Calculated properties

According to LDA, the (010) surface plane of ordered In0.5Al0.5P0.5As0.5 (Pmm2) (10.2 Å film) has an EA of 4.36 eV.
At the PBEsol level, the (001) surface plane of K2CdGeSe4 (I-42m) (13.6 Å film) shows an EA of 5.34 eV.
According to AM05, the (100) surface of YNbN2 (Pnma) (8.4 Å film) has an EA of 3.38 eV.
According to r2SCAN, the (100) surface plane of LuAgTe2 (P-42_1m) (10.3 Å film) has an EA of 4.57 eV.